Simulation summary

| formula | symmetry | system | experimental value | theory | remark | result |
|---|---|---|---|---|---|---|
| CuKO | C2/c, monoclinic | 2.5 GPa | CuKO (KAgO type, I-4m2) at ambient pressure: density 3.32 g/cm³ (X-ray density) | r2SCAN | - | density 3.608 g/cm³; mean distance to the nearest neighbour 2.069 Å; mean distance from the K site to its 2 nearest neighbours 2.597 Å |
| Mo3Te8W | - | nanosheet | - | r2SCAN | doubtful: it includes the strain energy of another functional's geometry | formation energy -0.25 eV per atom |